DFT results

Within rVV10, Sr2Fe2OSe2F2 (space group I4/mmm) (at 8 GPa) is found to have a net magnetization of 0.8 μB/atom.